With HSE06 hybrid DFT, we obtain for AsPbPd5 (space group #123) (remark: doubtful: it includes the strain energy of another functional's geometry) a ΔEf of -0.56 eV/atom.